Computed values

HSE06 predicts that monoclinic K₄SSe (C2/m, No. 12) (remark: doubtful) has a hole mass (harmonic mean over directions) of 1.034 m_e.

r2SCAN predicts that trigonal Ti₆N (P3̄1m, No. 162) (biaxial ε∥ = +1%, (0001) plane) has a lowest optical phonon at the zone centre (negative if imaginary) of 172.8 cm⁻¹.

MS2 gives tetragonal GaAl₂N₃ (I4̄m2, No. 119) ((001) plane strained biaxially by -3%, remaining dimensions unchanged) (remark: doubtful) a hole mass (harmonic mean over directions) of 0.595 m_e.

mTASK gives monoclinic CsTlIn₂I₄ (P2/m, No. 10) (-1% [010] uniaxial strain) a theoretical smallest direct gap of 3.993 eV.

r²SCAN+D3(BJ) predicts that triclinic As₄O₇ (P1̄, No. 2) has a formation energy of -1.18 eV/atom.

r2SCAN predicts that cubic LiMoOsGa (F4̄3m, No. 216) (at the lattice parameters of LiMoOsAl) has a theoretical band gap of 0.00 eV.

MS2 gives tetragonal HfZr₂Ru₃ (P4/mmm, No. 123) (remark: doubtful: it includes the strain energy of another functional's geometry) a formation energy of -0.74 eV/atom.

HSE06 predicts that rock-salt yttrium(III) nitride (Fm3̄m, No. 225) (biaxial ε∥ = +1%, (001) plane) (remark: without LO-TO splitting) has a highest zone-center phonon of 234 cm-1.

PBEsol predicts that RbCs2NbO4 (I-42m) (remark: without LO-TO splitting) has a highest zone-center phonon of 796 cm-1.

r2SCAN predicts that rhombohedral Sc₂SnAs (R3̄m, No. 166) has a density of 5.179 g/cm³, a mean distance to the nearest neighbour of 2.770 Å, a lattice constant a of 3.785 Å, a lattice constant c of 21.99 Å and a mean distance from the As site to its 6 nearest neighbours of 2.680 Å.

r2SCAN gives RbLiO (F-43m) a median energy of the optical transitions of 7.079 eV.

r²SCAN+D3(BJ) predicts that rhombohedral Mg₂Zn₃Se₄Te (R3m, No. 160) (-3.6% [11̄00] uniaxial strain) has an energy relative to the unstrained cell of 6.457 meV/atom and a uniaxial stress, positive in tension of -2.235 GPa.

PET-OMat-S (machine-learned potential) gives monoclinic In₄GaN₅ (C2/m, No. 12) a formation energy of 0.23 eV/atom.

r2SCAN predicts that tetragonal TaIr₃Al₂ (P4/mmm, No. 123) has a resistivity at 300 K of 5.7 μΩ cm.

HSE06 gives rhombohedral In₅Al₂P₄As₃ (R3m, No. 160) (biaxial ε∥ = +2.4%, (0001) plane) a strain normal to the (0001) plane of -1.263 %.

PBEsol on HSE06 bands+SOC predicts that trigonal RbGaAsH (P3m1, No. 156) has an electron mobility at 300 K (mean over directions) of 818.7 cm²/(V s), an electron mobility at 300 K (in the basal plane) of 1110 cm²/(V s), an electron mobility at 300 K (along c) of 235.3 cm²/(V s), a hole mobility at 300 K (mean over directions) of 88.60 cm²/(V s), a hole mobility at 300 K (in the basal plane) of 132.3 cm²/(V s) and a hole mobility at 300 K (along c) of 1.292 cm²/(V s).